Simulation summary

crystal, symmetry, system, theory, minimum In–In separation [Å]
Ga2Al9InP6Sb6, Pm, widely separated impurity pair, hybrid DFT (HSE06), 5.827
La6In2Au10Ag3Ga9, P2, widely separated impurity pair, DFT-PBEsol, 6.214
Ru2Zn11In, C2, far pair, DFT (r2SCAN), 4.508
Mg7InCu2Ga2, P1, intermediate pair configuration, DFT (r2SCAN), 3.732
Sn3InGe11C3, P1, closely spaced impurity pair, DFT (r2SCAN), 2.997